DFT results

an ordinary near-interface As–As bond in Al2O3/In0.5Ga0.5As(001) (As-terminated substrate) (1.2 Å into the In0.5Ga0.5As from interface 2, the lower As-terminated (001) face of In0.5Ga0.5As against Al2O3, total charge 0, reaction: As-As + H2O → As-OH + H-As) was studied in r²SCAN (remark: one path at one site in one model; an end point may not be fully relaxed; not checked against measurements), where its EFS relative to neutral site + H2O(g) equals 0.37 eV.